Computed values

We ran optB86b-vdW on a silver-for-nickel substitution in CuAl2-type Ta2Ni (1 in every 8 substituted) and found that its density of states within about 0.4 eV of the Fermi level is 0.938 states/eV per atom.
We ran HSE06 on the (110) surface of PtPd4 (I4/m) (4.3 Å film) (remark: doubtful: it includes the strain energy of another functional's geometry) and found that its surface energy is 1.6 J/m².
We ran MACE-MPA-0 (machine-learned potential) on a neutral missing molybdenum atom in MoCuAl2 (Cmmm, #65) (pure-element reservoirs, 32-atom supercell) and found that its formation energy is 1.0 eV.
We ran PBEsol on HgAsP (R3m, #160) and found that its lattice constant a is 3.392 Å and its lattice constant c is 21.77 Å.
We ran rVV10 on a sheet of Hf5S7Se3 (Cm) (1 layer) and found that its ionization potential is 6.1 eV.
When a neutral missing oxygen atom (next to 1 Mn and 1 Ti) in Ba3Ti2MnO9 (P-3m1, #164) (30-atom supercell) is calculated with r²SCAN, the mean outward shift of the defect site's first shell of neighbours is 0.210 Å and the largest shift of a host atom is 0.292 Å.
When a (001) slab of AgAuTe (C2/m, #12) (thickness t = 22.2 Å) is calculated with HSE06, the work function is 5.1 eV.
We ran HSE06 on Te substituting for Cu in chalcopyrite CuBSe2 (I-42d) (1 in 10) and found that its substitution energy is 4.0 eV.
When a phosphorus-for-oxygen substitution in H2MnOCl2 (Pnma, #62) (25% P-doped) is calculated with SCAN (remark: doubtful: the moment doesn't fit the electron count, so bands are partly filled on this k-mesh), the net spin moment of the cell is 20.2 μB and the largest spin moment on one atom is 4.545 μB.
We ran r²SCAN on a silicon-for-bismuth substitution in AuBiOS (Cmme, #67) (1 in every 8 substituted) and found that its substitution energy is -0.3 eV.
We ran HSE06 on a (0001)-oriented film of Ba2NiF6 (≈9-Å-thick layer with the outermost Ba substituted by Pb, indices in the ordered crystal's lattice basis) and found that its calculated band gap is 5.7 eV.
When a neutral missing carbon atom (site 4 of 4) in Hf4Zr3C7 (R-3m, #166) (pure-element reservoirs, 42-atom supercell) is calculated with SevenNet-0 (machine-learned potential), the formation energy is 1.5 eV.
We ran PBEsol on a gallium-for-germanium substitution in TiGeN2O (Cc, #9) (1 in every 6 substituted) and found that its substitution energy is 1.3 eV.
We ran MS1 on MgPb3S2Se2 (R-3m) and found that its hole mass (harmonic mean over directions) is 0.204 m_e.
We ran HSE06 on a (100)-oriented film of BaRuZnP (≈8-Å-thick layer with the outermost Ru substituted by Ni, indices in the ordered crystal's lattice basis) and found that its calculated band gap is 0.0 eV.
We ran r²SCAN on a silicon-for-aluminum substitution (site 3 of 4) in Ti2TaAl9 (P-1, #2) (1 in every 18 substituted) and found that its lattice constant a is 5.062 Å, its lattice constant b is 5.378 Å, its lattice constant c is 7.384 Å, its mean distance from the doped site to its 12 nearest neighbours is 2.792 Å and its change in volume per atom is -0.914 %.